Calculated properties

Formula & Space group & Method & Result \\
\hline
Sc4HfN4 & I4/m & r²SCAN+rVV10 & area-weighted mean surface energy from the Wulff construction 1.74 J/m^2; dominant facet family's share of the equilibrium crystal shape (ECS) area 62 %; flatness of the crystal's equilibrium form 1.08; elongation of the Wulff shape 1; particle sphericity from the Wulff construction 0.84; formation energy at a particle size of 5 nm -1.765 eV per atom \\
tetragonal SrIr$_{2}$Al$_{9}$ & I4$_{1}$/amd, tetragonal & r²SCAN, from the Fermi surface & average Drude plasma frequency 2.65 eV \\